Simulation summary

Formula; Space group; experiment; Theory; Formation energy [eV per atom]
CsPt3RbS4; Cmmm; -; MACE-MPA-0+D3(BJ) (machine-learned potential); -0.8
AlCsH4; I-4m2; AlCsH4 (phase not stated): formation enthalpy = -164.8 kJ/mol (single crystal); PBE; -0.2
B4Ge; R-3m; -; PBEsol; 0.3
CoGa3Pr8; P63mc; -; PBE; -0.3